DFT results

cubic ZrO2 (Fm-3m)
functional: r2SCAN
ρ_calc: 6.21 g/cm3
formation energy with respect to competing phases: 56 meV atom⁻¹
cohesion energy: 7.48 eV per atom
experimental value: density = 5.89 g/cm³ (cubic, single crystal); ZrO2 (phase not stated): cohesive energy = 7.7 eV per atom (heat of atomization, solid oxide)

Hf3Zr2Si4 (P4_12_12)
functional: r2SCAN
ρ_calc: 8.53 g/cm3
formation energy with respect to competing phases: -14 meV atom⁻¹
cohesion energy: 6.38 eV per atom
electronic DOS g(EF): 0.53 per eV per atom

Bi2GeO5 (Cmc2_1)
functional: r2SCAN
ρ_calc: 8.07 g/cm3
formation energy with respect to competing phases: 7 meV atom⁻¹
cohesion energy: 4.33 eV per atom

Bi8Te3 (R-3m)
functional: r²SCAN+D4
ρ_calc: 8.75 g/cm3
formation energy with respect to competing phases: 6 meV atom⁻¹
electronic DOS g(EF): 0.05 per eV per atom

ordered Rb0.75Na0.25Pb (Cmcm)
functional: r²SCAN+rVV10
ρ_calc: 5.70 g/cm3
formation energy with respect to competing phases: -9 meV atom⁻¹
cohesion energy: 2.34 eV per atom

Zn2SiTe4 (I-4)
functional: r²SCAN+rVV10
ρ_calc: 5.44 g/cm3
formation energy with respect to competing phases: 15 meV atom⁻¹
cohesion energy: 2.91 eV per atom

Na2SiP2 (Ibam)
functional: r2SCAN
ρ_calc: 2.08 g/cm3
formation energy with respect to competing phases: -49 meV atom⁻¹
cohesion energy: 3.24 eV per atom

ScMnPt2 (Fm-3m)
functional: r2SCAN
ρ_calc: 12.40 g/cm3
formation energy with respect to competing phases: 50 meV atom⁻¹
cohesion energy: 5.64 eV per atom
electronic DOS g(EF): 0.46 per eV per atom